Computed values

Task: estimate the DFT (PBE) result for Pb_Ge (site 1 of 3) in trigonal ordered Sn0.5Ge0.5 (No. 156) (substituted fraction x = 1/12) (remark: doubtful: it includes the strain energy of another functional's geometry).
Answer: substitution energy E_sub 0.44 eV